Within rev-vdW-DF2, AlSc₂ in P6₃/mmc is found to have an atomic volume of 20.9 Å³ per atom.

A sheet of Sr2CuO2I2 in I4/mmm (1 layer) was studied in PBE+D3(BJ), where its work function equals 5.93 eV.

the RuTiO₄(110) surface in I4₁md (6.9 Å thick film) was studied in r²SCAN (remark: doubtful: it includes the strain energy of another functional's geometry), where its surface energy equals 1.52 J/m².

Within PBE, TaTiSiGe in Pmm2 is found to have a DOS within ~0.4 eV of EF of 0.509 states/eV per atom.

Within PET-OMAD-S (machine-learned potential), Ti₂ZrN₃ in Immm is found to have a Voigt–Reuss–Hill shear modulus of 140.0 GPa and an E_Hill of 355.6 GPa.

A neutral Ta-on-Ni antisite in Ta3Ni2Si in Fd-3m (24-atom cell) was studied in PBEsol, where its DOS within ~0.4 eV of EF equals 0.853 states/eV per atom.

TaSiAs in P4/nmm was studied in rVV10, where its DOS within ~0.2 eV of EF equals 0.254 states/eV per atom.

HfZrTi2O8 in I-4 was studied in SevenNet-l3i5 (machine-learned potential), where its atomic volume equals 10.9 Å³ per atom.